| crystal | space group | theory | remark | energy of mixing from BaAgCuO2 and BaNaCuO2 in the C2/c structure [meV/atom] |
|---|---|---|---|---|
| triclinic Ag1 Ba2 Cu2 Na1 O4 | P-1, #2 | AM05 | doubtful: it includes the strain energy of another functional's geometry | -13.10 |